DFT results

Within r2SCAN+rVV10, orthorhombic CsH6Li2N3 (Cmcm) is found to have a crystal density of 2.55 g/cm^3.